{"compound": "Ti2V3C4", "space_group": "C2/m", "system": "(001) surface, 19.0 Å film", "method": "vdW-DF3-opt1", "work function Φ [eV]": 3.3}
{"compound": "Au2SiO3", "space_group": "Cc, #9", "method": "evGW0@PBEsol", "lowest photon energy hν with α ≥ 10 μm⁻¹ [eV]": 4.107, "reflectance R at λ = 589 nm [%]": 14.37, "589 nm refractive index": 2.221, "k (589 nm)": 0.000, "193 nm refractive index": 1.964, "k (193 nm)": 0.989}
{"compound": "VCo3Si5", "space_group": "I-4m2", "system": "Ni substituting for Co (next to 8 Si), 1 in 12", "method": "r²SCAN", "DOS within ~0.4 eV of E_F [states/eV per atom]": 0.312}
{"compound": "BaOsO3", "space_group": "Pm-3m", "system": "Sb substituting for Os, 1 in 7", "method": "GGA-PBEsol", "DOS within ~0.4 eV of E_F [states/eV per atom]": 0.587, "net magnetic moment of the simulation cell (spin only) [μB]": 0.000, "largest single-site spin moment (m_max) [μB]": 0.000}
{"compound": "β-Y2Si2O7", "space_group": "C2/m", "system": "Ba substituting for Y, 1 in 6", "method": "HSE", "remark": "doubtful: it includes the strain energy of another functional's geometry", "substitutional energy [eV]": 5.5}
{"compound": "Rb2ScAgF6", "space_group": "R-3", "system": "Ti substituting for Sc, 1 in 4", "method": "r²SCAN", "lattice parameter a [Å]": 6.259, "c-axis length [Å]": 14.98, "average of the 6 shortest interatomic distances from the doping site [Å]": 1.975, "relative variation of the volume per atom [%]": -0.729}
{"compound": "BaBiO3", "space_group": "P-1", "system": "Sn substituting for Bi (site 2 of 2), 1 in 6", "method": "HISS+SOC", "DOS within ~0.4 eV of E_F [states/eV per atom]": 0.052}
{"compound": "Heusler MnCo2Si", "system": "In(Co), 25% In-doped", "method": "r²SCAN", "DOS within ~0.4 eV of E_F [states/eV per atom]": 0.468, "spin polarization near the Fermi level [%]": 2.78, "net magnetic moment of the simulation cell (spin only) [μB]": 9.627, "largest single-site spin moment (m_max) [μB]": 3.760}
{"compound": "Sn3GeSi2", "space_group": "Cm, #8", "system": "In(Sn) (site 2 of 6), 1 out of 18", "method": "optB86b-vdW", "remark": "doubtful: it includes the strain energy of another functional's geometry", "substitutional energy [eV]": 0.2}
{"compound": "ZnAu2F8", "space_group": "P21/c", "system": "Ga substituting for Zn, 1 in 4", "method": "HSE", "computed widest DOS gap near the Fermi level E_F [eV]": 3.110, "computed E_LUMO − E_HOMO [eV]": 0.000, "net magnetic moment of the simulation cell (spin only) [μB]": 1, "largest single-site spin moment (m_max) [μB]": 0.146}
{"compound": "RhPt2Al4", "space_group": "R-3m, #166", "method": "GGA-PBEsol", "remark": "without LO-TO splitting", "top zone-centre optical mode [cm^-1]": 357}
{"compound": "Ba3Cu2O6 (101)", "space_group": "I4/mmm, #139", "system": "film thickness 7.7 Å", "method": "GGA-PBEsol", "work function Φ [eV]": 4.6}